Computed values

* h-BN-like AlN with 16.7% Sc substitution on the cation sublattice, layers constrained to be planar, film constrained in plane to the (0001) net of the wurtzite phase, equibiaxial strain -3%, alloy modeled by one Al40Sc8N48 SQS: PBEsol (remark: not checked against measurements) cell length a 3.092 Å, unit-cell parameter c 4.595 Å
* amorphous InGaZnO4 with 6.9 OH/nm², reaction [C4H9S]* + Ru(tmm)(CO)3 → [C4H9S]Ru(tmm)(CO)2* + CO (Ru(tmm)(CO)3 = tricarbonyl(trimethylenemethane)ruthenium) at a full inhibitor layer of butanethiol (bound by BuSH + OH* → C4H9S* + H2O; 5.2 per nm²), 10 Pa gas pressure, 1.16 nm² cell: transition-state theory on optB88-vdW//r2SCAN+rVV10 (remark: not checked against measurements; a higher saddle may lie on the way; from a constrained structure, not a true saddle; one patch of a glass that a learned potential made; the slab has a lower form; with estimated vibrations) log10(r_net / s⁻¹) per site at 150 °C, competing reactions neglected -26.9, log10(r_net / s⁻¹) per site at 250 °C, competing reactions neglected -21.9, log10(r_net / s⁻¹) per site at 350 °C, competing reactions neglected -18.4
* amorphous Al2O3 with 7.2 OH/nm², reaction [C2H3O2]* + Ru(tmm)(CO)3 → [C2H3O2]Ru(tmm)(CO)2* + CO (Ru(tmm)(CO)3 = tricarbonyl(trimethylenemethane)ruthenium) at a full inhibitor layer of acetic acid (bound by AcOH + OH* → C2H3O2* + H2O; 5.4 per nm²), less one molecule per cell,, 10 Pa gas pressure, 1.11 nm² cell: transition-state theory on rev-vdW-DF2//r2SCAN+rVV10 (remark: not checked against measurements; one patch of a glass that a learned potential made; the reference layer relaxed to a lower form; the slab has a lower form; with estimated vibrations) −kB d ln k_des/d(1/T) of the gaseous product at 250 °C 0.26 eV, log10 k_des (k_des in s⁻¹) for the gaseous product at 250 °C 12.6
* Hf(NEtMe)4 adsorbed on bare cubic TaN(100), distorted, associative (non-dissociative) adsorption at 0.65 nm⁻²: r2SCAN+rVV10 (remark: the thin slab distorts; the surface is metastable, as it has a lower form) E_def(surface) 0.79 eV, E_def(adsorbate) 2.61 eV, interaction energy between the deformed adsorbate and the deformed surface -7.32 eV, nonlocal dispersion contribution to the adsorption energy -1.56 eV
* amorphous InZnO_x (In/Zn = 2/1), Zn atom (bonded to 4 O; 3.23 Å from the defect) at an O vacancy (charge +2; the missing O was bonded to 3 In and 1 Zn; nearest metals In at 2.1 Å, In at 2.2 Å, Zn at 2.3 Å, In at 2.7 Å and Zn at 3.2 Å): LAK on r2SCAN geometries (remark: such values missed their lab check; a learned potential made the glass; includes a lasting rearrangement of the glass) C_Q(⁶⁷Zn) 38.1 MHz
* gas-phase negative ion formation via e⁻ + SeOF3 → SeOF2⁻ + F: B2GP-PLYP-D3(BJ)//ωB97X-D3(BJ) (remark: not checked against measurements) 0 K thermochemical limit for the reaction -1.25 eV
* interstitial phosphorus just below the silicon-terminated (112) surface of tetragonal MoSi2, P: 1.2 at./nm², strongest-binding site ≤ 2.15 Å deep: rev-vdW-DF2 (remark: a host atom moved far off its site; metastable, as a structure with a displaced host atom lies over 1 eV lower) largest atomic displacement in the host lattice 1.22 Å, host strain energy E_strain 4.67 eV
* gas-phase reaction Se(OEt)2 + NH3 → Se(NH2)(OEt) + EtOH: PBE0-D3(BJ) (remark: not checked against measurements; the barrier from the reactants' complex may be much higher) single-step enthalpy barrier at 298 K from separated reactants 122.1 kJ mol⁻¹, entropic term ΔS‡ of the one-step barrier at 298 K and 1 bar, measured from separated reactants -156 J/(mol K)
* ZrN in Fm-3m, cubic, Zn diffusion via vacancies, substitutional on the N site, paired with V_N: PBEsol on r2SCAN geometries (remark: the same calculation in r2SCAN missed its lab check) activation energy of diffusion at a fixed vacancy concentration 2.91 eV
* removal of CO from gaseous Co(CO)2(NO)(PH3) to leave Co(CO)(NO)(PH3): B2GP-PLYP-D3(BJ)//ωB97X-D3(BJ) (remark: not checked against measurements) BDE(0 K) 1.63 eV
* dissociation of adsorbed SiF2 into adsorbed SiF and an adsorbed F atom on Si-terminated PtSi(011) (axes b < a < c): harmonic transition-state theory on r2SCAN+rVV10//rev-vdW-DF2 (remark: the same calculation in rev-vdW-DF2 missed its lab check on barriers) base-10 logarithm of the forward reaction rate constant in s⁻¹ at 200 °C 5.1, base-10 logarithm of the forward reaction rate constant in s⁻¹ at 300 °C 6.4, base-10 logarithm of the forward reaction rate constant in s⁻¹ at 400 °C 7.3, common logarithm of the rate constant of the back reaction in s⁻¹ per site, at 300 °C and unit coverages 3.1, log₁₀ of the surface reaction probability per collision from the gas phase at 300 °C 0.0
* BN in F-43m, cubic, fully relaxed (111)[11-2] shear deformation: r2SCAN Cauchy shear stress at 1.4% shear strain 4.97 GPa, Cauchy shear stress at 3.5% shear strain 12.1 GPa, Cauchy shear stress at 7% shear strain 23.1 GPa, Cauchy shear stress at 10.5% shear strain 32.9 GPa, Cauchy shear stress at 14% shear strain 41.4 GPa, Cauchy shear stress at 17.5% shear strain 48.8 GPa
* heavily bismuth-doped 3C-SiC (F-43m, doping concentration 3.0×10²¹ cm⁻³, 6.25% C-site substitution), periodic dopants in the neutral charge state, lattice vectors of the r2SCAN-relaxed undoped host, spin-orbit effects omitted: r2SCAN (remark: not checked against measurements; the mass is rough, as the band is strongly mixed) ratio of doped to pristine band group velocity at the Fermi level, with supercell folding corrected for 1.05
* Si(100)-(2×1) slab with one NH2 at the same end of every dimer in a row and one H at the opposite end, O atom (in C5H8O2; bonded to H and C; accepting an H bond from N, donating an H bond to O) of reacted acetylacetone (enol) (inserted into a surface Si-Si bond), θ = 0.85 nm⁻²: r2SCAN ΔSCF on r2SCAN+rVV10 geometries (remark: other products may be lower) O 1s binding energy (referenced to the vacuum level of the adsorbate-free surface, calibrated to one measured line) 537.19 eV
* gaseous Se(iPr)2, name: diisopropylselenium: binary-encounter-Bethe (BEB) theory on Hartree-Fock orbitals with an ωB97M-V threshold (remark: not checked against measurements) σ_max (total electron-impact ionization) 20.5 Å², electron energy E_max at peak ionization cross section 70 eV
* the gas-phase dissociative electron attachment e⁻ + IrH(CO)3 → IrH(CO)2⁻ + CO: ωB97M-V//ωB97X-D3(BJ) (remark: not checked against measurements) 0 K thermochemical limit for the reaction 0.35 eV
* Cu in Fm-3m, cubic, atomic fluorine adsorbed on the (100) surface, surface: vicinal (9 -1 1) (no reconstruction), step-edge direction: [011], terrace width: 11.4 Å, coverage: 1 F per 7.6 Å of step, adsorption site: step, coordination: 1 Cu (step edge) + 2 Cu (step foot): PBEsol (remark: not checked against measurements; on a coarse k-mesh; may be a saddle) E − E(most stable step site) 0.53 eV
* the gas-phase ion-pair formation e⁻ + ReO2Me → ReO2⁻ + CH3⁺ + e⁻: CCSD(T)//ωB97X-D3(BJ) (remark: not checked against measurements; some of this molecule's thresholds have a large triples correction) 0 K thermochemical limit for the reaction 10.73 eV
* H⁻/GeH2(thf) DEA channel (gas phase, GeH(thf) as the neutral fragment), thf: tetrahydrofuran: PBE0-D3(BJ)//ωB97X-D3(BJ) (remark: not checked against measurements) 0 K thermochemical limit for the reaction 2.31 eV
* Langmuir–Hinshelwood step Al(CH3)2* + WOCl4* → Al(CH3)2Cl* + WOCl3* on W(110): optB88-vdW//rev-vdW-DF2 (remark: the same calculation in rev-vdW-DF2 missed its lab check; the saddle is only one stage's, and another may be higher; the barrier may be too low, as DFT didn't follow the whole path; DFT didn't follow the whole path; the top lies below the separated reactants or products) Ea relative to separately adsorbed reactants -0.14 eV
* the reaction cyclo[CH(SiH2)CHCHCHCH]* → cyclo[CH(SiH)CHCHCHCH]* + H* on Sc/Si-terminated ScSi(010) (axes c < a < b): harmonic transition-state theory on RPBE//rev-vdW-DF2 (remark: the program warned about an electronic state) base-10 logarithm of the forward reaction rate constant in s⁻¹ at 200 °C 5.9, base-10 logarithm of the forward reaction rate constant in s⁻¹ at 300 °C 7.2, base-10 logarithm of the forward reaction rate constant in s⁻¹ at 400 °C 8.1, common logarithm of the rate constant of the back reaction in s⁻¹ per site, at 300 °C and unit coverages 7.5
* perovskite cell of 8 BaTiO3 units with 3 of its barium atoms replaced by calcium, one quasi-random cell, stress-free, space group Pmm2: r2SCAN+rVV10 (remark: not checked against measurements) O contribution to the valence band maximum 0.99, normalised weight w_Ti at the conduction band edge 0.96
* a free-standing (-111) film of 5 cation layers cut from monoclinic (P21/c) HfO2, with 1 NH3 taken up on each face per 44 Å² cell: LDA on r2SCAN+rVV10 geometries (remark: not checked against measurements) surface energy γ (mean of both faces, relative to the crystal and free NH3 at 0 K) 0.83 J m⁻², excess energy over the bulk monoclinic (P21/c) polymorph and free NH3 molecules at 0 K 225.8 meV per cation, binding energy per adsorbed NH3 relative to the pristine film (negative for favorable binding) -1.539 eV
* F on O's site in amorphous In-Ga-Zn oxide (In:Ga:Zn = 1:2:1), at an O site originally bonded to Ga at 1.82 Å, Ga at 1.85 Å, Ga at 2.09 Å, Fermi level at the conduction band minimum, against ½F2 and ½O2: HSE06 (relaxed in HSE06) (remark: a learned potential made the glass; not checked against measurements; one site in one model) formation energy in charge state +1 -0.50 eV
* amorphous mixed oxide of indium, gallium and zinc in the atomic proportions 2:1:1, O atom (bonded to 2 Ga and 1 Zn at 1.89 to 1.93 Å), defect-free quenched configuration #6: r2SCAN (remark: such values missed their lab check; a learned potential made the glass) C_Q (e²qQ/h) of ¹⁷O 4.87 MHz, electric field gradient asymmetry parameter 0.49
* the gas-phase ligand exchange Pt(CH3)2(cod) + Si2H6 → PtH(CH3)(cod) + CH3SiH2SiH3, cod: 1,5-cyclooctadiene: PBE0-D3(BJ)//ωB97X-D3(BJ) (remark: not checked against measurements; part of the path wasn't followed, so the barrier may be higher) TS enthalpy at 298 K relative to separated reactants (singlet pathway, step 1 of 2) 46.0 kJ mol⁻¹
* ZrO2:Ti (6.25 cat%) in the monoclinic P21/c phase, film constrained in plane to the (001) net of the polar phase, biaxially strained by +1%, own lowest-energy orientation, alloy modeled by one Zr30Ti2O64 SQS: LDA (remark: not checked against measurements) mean static relative permittivity at constant strain 21.4, clamped out-of-plane static dielectric constant with the long axis normal to the film and the 2-fold axis in-plane 17.1, average ion-clamped dielectric constant ε∞ 5.45, lowest principal static κ at fixed strain 16.8, intermediate principal static dielectric constant at constant strain 23.0, largest principal static relative permittivity ε^S 24.3
* Al3Sc in Pm-3m, cubic, F(i) center, ground-state site, F source gas: F2: r2SCAN+rVV10 on rescaled r2SCAN geometries (remark: not checked against measurements) dissolution energy neglecting zero-point vibrations -2.16 eV, solution energy E_sol with r²SCAN ZPE -2.15 eV
* clean (0001) surface of ruthenium, (cyclopentadienyl)tris(dimethylamido)hafnium adsorbed on a full inhibitor layer of C6H6 (bound by C6H6 → C6H6*; 2.5 per nm²), lateral cell area: 1.57 nm²: transition-state theory on r2SCAN+rVV10 (remark: not checked against measurements; with estimated vibrations) Arrhenius activation energy of molecular desorption at 250 °C 0.71 eV, log10 A (s⁻¹), molecular desorption, 250 °C 19.1, lg(k_des/s⁻¹), molecular desorption, T = 150 °C 10.6, lg(k_des/s⁻¹), molecular desorption, T = 250 °C 12.2
* TiSi2 in Fddd, orthorhombic, free-standing (111) nanofilm (thickness 1.98 nm), 32-atomic-layer slab, Si termination on both sides, each truncated 0.28 Å above the underlying Si layer, current in the [1-10] direction at 300 K, axes chosen so that a < b < c: PBEsol on rescaled r2SCAN geometries (remark: not checked against measurements; partly reconstructed from the ideal cut) ballistic electrical conductance per unit width with a rigid -0.2 eV shift of the Fermi level 12.8 G₀/nm, ballistic electrical conductance per unit width with a rigid -0.1 eV shift of the Fermi level 12.4 G₀/nm, ballistic electrical conductance per unit width with a rigid +0.1 eV shift of the Fermi level 9.91 G₀/nm, ballistic electrical conductance per unit width with a rigid +0.2 eV shift of the Fermi level 8.69 G₀/nm
* Al(C2H5)F(ads) on CoAl(110) with Al/Co termination: r2SCAN+rVV10//rev-vdW-DF2 (remark: the same calculation in rev-vdW-DF2 missed its lab check; the slab's lower magnetic state isn't used) formation energy taking Al(s), CH4(g), HF(g) and H2(g) as the reference states -1.60 eV
* gaseous RuF2(OH), name: difluoro(hydroxo)ruthenium: ωB97M-V//ωB97X-D3(BJ) (remark: a ground state's spin is unsure) energy change of the anion on relaxation from the neutral geometry -0.19 eV